Simulation summary

Cl4MnNa [C2/c, monoclinic]
functional: r2SCAN+U+rVV10
total magnetic moment per atom: 0.00 Bohr magnetons per atom

Ag2S4TlV [I-42m, tetragonal]
functional: DFT (r2SCAN)
Tl-site V_zz: 8.30 ×10²¹ V/m²
thallium electric field gradient (EFG) asymmetry parameter: 0.00
Ag-site V_zz: 8.22 ×10²¹ V/m²
silver electric field gradient (EFG) asymmetry parameter: 0.00
V-site V_zz: -0.38 ×10²¹ V/m²
vanadium electric field gradient (EFG) asymmetry parameter: 0.00

GdKO2 [R-3m, rhombohedral]
functional: DFT (r2SCAN)
E(VB) − E(VB−1) in the spin channel of the valence-band maximum: 0.00 eV

Bi2O8Pd3 [C2/m, monoclinic]
functional: DFT (r2SCAN)
shear modulus of elasticity: 25.4 GPa
E-modulus: 71.7 GPa
Poisson's coefficient ν: 0.41
ρ: 8.01 g cm⁻³
incompressibility K: 133 GPa
universal anisotropy index A^U: 9.8

K3Pu3VS8 [R-3m]
functional: r2SCAN+rVV10
computed band gap: 0.00 eV

CaMg9Sr2 [R-3m, rhombohedral]
functional: DFT (r2SCAN)
ω_p: 4.48 eV
r.m.s. Fermi speed: 6.06 ×10⁵ m/s
bulk resistivity × electron mean free path: 16.2 ×10⁻¹⁶ Ω m²
minimum plasma frequency: 4.29 eV
maximum Drude plasma frequency: 4.83 eV
ρλ along the most favorable axis: 13.7 ×10⁻¹⁶ Ω m²

Cr3S5Tl [C2/m, monoclinic]
functional: r2SCAN shifted to the HSE06 gap
refractive index at 589 nm at 24° to the c axis: 3.25
RI at 589 nm (vibration direction 56° from a): 3.36
n (E ∥ b, λ = 589 nm): 3.49

Ni2CuZn [P4/mmm]
functional: DFT (r2SCAN)
avg. Bader charge (Ni): -0.13 e
avg. Bader charge (Cu): -0.01 e
avg. Bader charge (Zn): 0.27 e